Calculated properties

DFT (LDA) run on InGaN2 (R3m), C_N defect (next to 1 Ga and 3 In), site fraction 1/14 (remark: doubtful: the moment doesn't fit the electron count, so bands are partly filled on this k-mesh) finished: net spin moment of the cell = 0.764 μB, largest spin moment on one atom = 0.151 μB
r2SCAN+rVV10 run on Li2CaHfF8 (I-4), Se_F defect (next to 1 Hf and 1 Li), site fraction 1/32 finished: net spin moment of the cell = 1 μB, largest spin moment on one atom = 0.541 μB
DFT (r2SCAN) run on uranium(IV) oxysulfide (UOS) (P4/nmm), Br_S defect, site fraction 1/8 finished: net spin moment of the cell = 16.94 μB, largest spin moment on one atom = 2.127 μB
DSH run on stannite Cu2CdSiTe4 (I-42m), Ta_Cd defect, doped with 20% tantalum finished: net spin moment of the cell = 1 μB, largest spin moment on one atom = 0.990 μB
r2SCAN+rVV10 run on Rb2HgO2 (I4/mmm), F_O defect, site fraction 1/18 finished: net spin moment of the cell = 1 μB, largest spin moment on one atom = 0.506 μB
DFT (LDA) run on stannite AZTS, Se_Ag defect, site fraction 1/10 (remark: doubtful) finished: net spin moment of the cell = 0.470 μB, largest spin moment on one atom = 0.104 μB
r2SCAN+D4 run on magnesium indium selenide (MgIn2Se4) (P-42m), Sb_Se defect, site fraction 1/16 finished: net spin moment of the cell = 1 μB, largest spin moment on one atom = 0.405 μB
r2SCAN+D3(BJ) run on NaLaTi2O6 (R3), neutral Ti vacancy (site 1 of 2), 40-atom cell finished: net spin moment of the cell = 4 μB, largest spin moment on one atom = 0.806 μB
HSE03 run on HfZrTa2Se8 (Cm), V substituting for Ta (site 2 of 2), 1 in 4 finished: net spin moment of the cell = 2.008 μB, largest spin moment on one atom = 1.899 μB
PBEsol+SOC run on orthorhombic potassium cyanide (Pmmn), S_N defect, site fraction 1/8 finished: net spin moment of the cell = 1 μB, largest spin moment on one atom = 0.329 μB, largest orbital moment on one atom, in size = 0.021 μB
DFT (LDA) run on YAgS2 (P-421m), neutral Y vacancy, 32-atom cell (remark: doubtful) finished: net spin moment of the cell = 0.003 μB, largest spin moment on one atom = 0.000 μB
vdW-DF2 run on PdPt3S4 (P42/m), P substituting for S, 1 in 16 (remark: doubtful) finished: net spin moment of the cell = 0.001 μB, largest spin moment on one atom = 0.004 μB